According to r²SCAN, Au2ZrCl6 [P-3m1] has a formation enthalpy of -1.10 eV/atom.
At the r²SCAN+SOC level, Y4SbS3 [I4/mmm] shows a formation enthalpy of -2.00 eV/atom.
According to SevenNet-0 (machine-learned potential), BaSeCl [Immm] has a formation enthalpy of -2.03 eV/atom.
At the HSE level, SnPb3Ge8 [Cm] shows a formation enthalpy of 0.17 eV/atom.